formula  symmetry  theory  result  expt.
orthorhombic ordered CuAsTe0.5Se0.5  Pmn2_1  r²SCAN  calculated density 5.82 g/cm³; energy relative to competing phases 9 meV atom⁻¹; E_coh 3.16 eV atom⁻¹; density of states at the Fermi energy 0.14 per eV per atom  -
Fe4Co5  I4/mmm  r²SCAN  calculated density 8.41 g/cm³; energy relative to competing phases 51 meV atom⁻¹; E_coh 4.84 eV atom⁻¹; density of states at the Fermi energy 0.60 per eV per atom  -
cubic calcium pyrotantalate  Fd-3m  r2SCAN+rVV10  calculated density 6.53 g/cm³; E_coh 7.09 eV atom⁻¹  -
Zn2SeS  P-4m2  r²SCAN  calculated density 4.76 g/cm³; energy relative to competing phases 10 meV atom⁻¹; E_coh 3.01 eV atom⁻¹  -
rhombohedral Sn3B4O12  R-3  r2SCAN+rVV10  calculated density 4.89 g/cm³; energy relative to competing phases 161 meV atom⁻¹; E_coh 5.80 eV atom⁻¹  -
tetragonal V16PbAg8Ca3O48  P422  r2SCANh  calculated density 4.27 g/cm³; energy relative to competing phases -2 meV atom⁻¹  -
monoclinic Sc2Cu4Dy2Na2S9  C2/m  r²SCAN  calculated density 4.53 g/cm³; energy relative to competing phases 5 meV atom⁻¹  -
rhombohedral gallium sesquisulfide  R3m  rev-vdW-DF2  calculated density 3.85 g/cm³; energy relative to competing phases 50 meV atom⁻¹  Ga2S3 (β): density 3.63 g/cm³ (300 K)
monoclinic Tl3SbTeS2  Cm  r2SCAN+rVV10  calculated density 7.29 g/cm³; energy relative to competing phases 42 meV atom⁻¹; E_coh 2.99 eV atom⁻¹  -
triclinic Zr9Cs4N12  P-1  r2SCAN+rVV10  calculated density 3.51 g/cm³; energy relative to competing phases 36 meV atom⁻¹; E_coh 6.12 eV atom⁻¹; density of states at the Fermi energy 0.28 per eV per atom  -
V2Mo2O11  R-3m  r2SCAN+rVV10  calculated density 3.80 g/cm³; energy relative to competing phases 117 meV atom⁻¹; E_coh 5.72 eV atom⁻¹  -
tetragonal ordered ScHf0.5Ti0.5Os2  I4/mmm  r²SCAN  calculated density 13.91 g/cm³; E_coh 7.02 eV atom⁻¹; density of states at the Fermi energy 0.59 per eV per atom  -
paramontroseite vanadium dioxide  Pnma  r²SCAN  calculated density 4.29 g/cm³; E_coh 6.01 eV atom⁻¹  density 4 g/cm³ (paramontroseite, orthorhombic); VO2 (P21/c): cohesive energy 5.96 eV per atom (heats of formation)
triclinic Ir15AcLa15TlO48  P1  r2SCANh  calculated density 9.99 g/cm³  -
orthorhombic GeTeSe  Pna2_1  r2SCAN+rVV10  calculated density 5.12 g/cm³; energy relative to competing phases 41 meV atom⁻¹; E_coh 3.22 eV atom⁻¹  GeTeSe (α): density 5.6 g/cm³
tetragonal TaScN  P4/nmm  r²SCAN  calculated density 9.35 g/cm³; energy relative to competing phases 158 meV atom⁻¹; E_coh 6.89 eV atom⁻¹; density of states at the Fermi energy 0.68 per eV per atom  -